Sc2FeGeC (P4/mmm)
functional: r2SCAN meta-GGA
highest spin moment in any atom-centred sphere: 2.33 Bohr magnetons

MnNb4O12 (P1)
functional: r2SCAN+U
highest spin moment in any atom-centred sphere: 2.54 Bohr magnetons

FeGaF6 (R-3)
functional: r2SCAN+U
highest spin moment in any atom-centred sphere: 4.12 Bohr magnetons

ordered CrAs0.25P0.75 (Pmm2)
functional: r2SCAN meta-GGA
highest spin moment in any atom-centred sphere: 2.61 Bohr magnetons
energy of the lowest competing magnetic order relative to the lowest altermagnetic order: -4.3 meV per magnetic atom

Fe2RhO (P3m1)
functional: r2SCAN meta-GGA
highest spin moment in any atom-centred sphere: 3.37 Bohr magnetons

Cr3BO6 (Pnma)
functional: r2SCAN+U
highest spin moment in any atom-centred sphere: 2.34 Bohr magnetons
energy of the lowest competing magnetic order relative to the lowest altermagnetic order: -0.2 meV per magnetic atom

SrMnZr2N4 (Cmcm)
functional: r2SCAN meta-GGA
highest spin moment in any atom-centred sphere: 3.04 Bohr magnetons

HgRhPuO6 (P-31c)
functional: r2SCAN meta-GGA
highest spin moment in any atom-centred sphere: 1.41 Bohr magnetons

Ti5CuZn2 (I4/mmm)
functional: r2SCAN meta-GGA
highest spin moment in any atom-centred sphere: 0.72 Bohr magnetons

La5Mn2B6 (R-3m)
functional: r2SCAN meta-GGA
highest spin moment in any atom-centred sphere: 2.73 Bohr magnetons

Y4Fe2In5 (P2/m)
functional: r2SCAN meta-GGA
highest spin moment in any atom-centred sphere: 2.47 Bohr magnetons

TlMnVS3 (Cmcm)
functional: r2SCAN meta-GGA
highest spin moment in any atom-centred sphere: 3.65 Bohr magnetons
energy of the lowest competing magnetic order relative to the lowest altermagnetic order: -105 meV per magnetic atom

CuNiInF6 (P-31c)
functional: r2SCAN+U
highest spin moment in any atom-centred sphere: 1.73 Bohr magnetons

Ag3Cu2F7 (I4/mmm)
functional: r2SCAN+U
highest spin moment in any atom-centred sphere: 0.79 Bohr magnetons

SrCaCoO4 (P-1)
functional: r2SCAN+U
highest spin moment in any atom-centred sphere: 2.93 Bohr magnetons

huntite-type lanthanum iron borate
functional: r2SCAN+U
highest spin moment in any atom-centred sphere: 4.03 Bohr magnetons

CaCuO2 (P4/mmm)
functional: r2SCAN+U
highest spin moment in any atom-centred sphere: 0.55 Bohr magnetons
measured: ordered moment = 0.51 μB (for Cu)

ZnCo3O7 (R-3)
functional: r2SCAN+U
highest spin moment in any atom-centred sphere: 0.93 Bohr magnetons

VCrRh (P4/nmm)
functional: r2SCAN meta-GGA
highest spin moment in any atom-centred sphere: 2.02 Bohr magnetons

MnIr3 (Pm-3m)
functional: r2SCAN meta-GGA
highest spin moment in any atom-centred sphere: 3.41 Bohr magnetons

Ce2SiCl2 (R-3m)
functional: r2SCAN+rVV10
highest spin moment in any atom-centred sphere: 1.01 Bohr magnetons

Co2P2O7 (P-1)
functional: r2SCAN+U
highest spin moment in any atom-centred sphere: 2.63 Bohr magnetons

CuCd(AsO4)(OH) (Pnma)
functional: r2SCAN+U
highest spin moment in any atom-centred sphere: 0.74 Bohr magnetons
energy of the lowest competing magnetic order relative to the lowest altermagnetic order: -1.0 meV per magnetic atom

Ba2YCu4O8 (Cmmm)
functional: r2SCAN meta-GGA
highest spin moment in any atom-centred sphere: 0.48 Bohr magnetons